- Hf4TaW3Si4 (space group I-42m, tetragonal), -1.5% equibiaxial strain in (001): DFT (PBEsol) volume 16 Å3/atom